DFT results

MgHf(SO4)3 (R3c) by r2SCAN meta-GGA → absolute value of eQV_zz/h at the hafnium nucleus 247 MHz, max. NQR freq. (Hf) 52.9 MHz, electric field gradient Vzz at S -3.96 ×10²¹ V/m², quadrupole asymmetry parameter for sulfur 0.35, absolute value of eQV_zz/h at the sulfur nucleus 6.65 MHz, max. NQR freq. (S) 3.40 MHz
Al3V2Ti3 (Immm, orthorhombic) by r2SCAN meta-GGA (remark: metallic, and in good metals electrons carry most of the heat) → bulk modulus divided by modulus of rigidity 2.32, speed of longitudinal sound waves 6.55 km s⁻¹, vt 3.43 km s⁻¹, average speed of sound 3.83 km s⁻¹, θ_Debye 457 K, κph,min 1.2 W/(m·K)
Au11PdSr (C2/m, monoclinic) by r2SCAN meta-GGA → interband ε2 at 0.5 eV 62, interband ε2 at 0.75 eV 50, interband ε2 at 1 eV 42, interband ε2 at 1.25 eV 27, interband ε2 at 1.5 eV 17, interband ε2 at 2 eV 12
Rb2SiTe2S (P-1, triclinic) by r²SCAN+rVV10 → effective mass of electrons 1.10 m₀